compound & system & theory & remark & result \\
\hline
amorphous GaZnO_x (Ga/Zn = 1/1) & O atom (neighbours Ga at 1.84 Å (which has 4 O), Zn at 1.90 Å (4 O), Zn at 1.92 Å (5 O)), defect-free, melt-quenched sample 4, broadened by 1 eV, energy scale aligned to the experimental peak of ZnO & r2SCAN with half a core hole & such values missed their lab check; a learned potential made the glass & onset energy of the oxygen K-edge NEXAFS spectrum at the 0.25 Mb level 532.51 eV; spectral centroid Ec of the oxygen K-edge absorption in the range 528 to 548 eV 539.01 eV; photon energy of the 1st of 2 absorption maxima at the oxygen K edge 536.3 eV; O K-edge XAS peak position (peak 2 of 2) 544.9 eV \\
low-density a-InGaZnO4 model with ρ = 5.53 g·cm⁻³ & O atom (neighbours Ga at 1.86 Å (which has 4 O), Zn at 1.86 Å (4 O), Ga at 1.90 Å (4 O)), defect-free, melt-quenched sample 6, broadened by 1 eV, energy scale aligned to the experimental peak of ZnO & LAK with a full core hole on r2SCAN geometries & such values missed their lab check; a learned potential made the glass & onset energy of the oxygen K-edge NEXAFS spectrum at the 0.25 Mb level 532.24 eV; spectral centroid Ec of the oxygen K-edge absorption in the range 528 to 548 eV 538.70 eV; photon energy of the 1st of 3 absorption maxima at the oxygen K edge 534.2 eV; O K-edge XAS peak position (peak 2 of 3) 537.3 eV; O K-edge XANES peak position (peak 3 of 3) 543.6 eV \\
In-Ga-Zn oxide (amorphous, 2:1:3 metal atomic ratio) & O atom (neighbours Ga at 1.90 Å (which has 5 O), Zn at 1.99 Å (4 O), Zn at 2.03 Å (4 O), In at 2.61 Å (6 O)), defect-free, melt-quenched sample 1, broadened by 1 eV, energy scale aligned to the experimental peak of ZnO & r2SCAN with half a core hole & such values missed their lab check; a learned potential made the glass & onset energy of the oxygen K-edge NEXAFS spectrum at the 0.25 Mb level 531.97 eV; spectral centroid Ec of the oxygen K-edge absorption in the range 528 to 548 eV 538.58 eV; photon energy of the 1st of 3 absorption maxima at the oxygen K edge 534.7 eV; O K-edge XAS peak position (peak 2 of 3) 538.2 eV; O K-edge XANES peak position (peak 3 of 3) 544.8 eV \\
In-Ga-Zn oxide (amorphous, 1:2:1 metal atomic ratio) & O atom (of a hydroxyl; neighbours Ga at 1.89 Å (which has 5 O), Ga at 2.05 Å (5 O); H at 1.001 Å; 1.0 Å from the defect) at interstitial H (charge +1; as a hydroxyl; nearest metals Ga at 2.4 Å, Ga at 2.4 Å, Zn at 2.6 Å, Zn at 2.7 Å and In at 2.8 Å), smeared by 1 eV, energy axis anchored to the peak position measured for ZnO & LAK with a full core hole on r2SCAN geometries & such values missed their lab check; a learned potential made the glass & onset energy of the oxygen K-edge NEXAFS spectrum at the 0.25 Mb level 533.83 eV; spectral centroid Ec of the oxygen K-edge absorption in the range 528 to 548 eV 539.49 eV; photon energy of the 1st of 2 absorption maxima at the oxygen K edge 535.6 eV; O K-edge XAS peak position (peak 2 of 2) 539.4 eV \\